Q: What does ωB97X-D3(BJ) give for the gas-phase oxidative addition Ru(C2H5)Cp(CO) + HBr → RuH(C2H5)CpBr(CO)?
A: The q(Ru) (Hirshfeld, reactant 1) is 0.29 e, the length of the reacting Br–H bond in the second reactant is 1.42 Å, the Mayer bond order of the reacting Br-H bond in the second reactant is 0.99 and the Hirshfeld atomic charge q(Br) in the second reactant is -0.10 e.